Calculated properties

glassy Al₀.₅La₀.₂₃Si₀.₁₆Sc₀.₁₁O₁.₅₈
functional: DFT (r2SCAN)
remark: a learned potential made the glass
energy of formation per atom: -3.31 eV per atom

amorphous As24Ga12Ge11.5Se52.5
functional: r²SCAN+D3
remark: a learned potential made the glass
energy of formation per atom: -0.211 eV per atom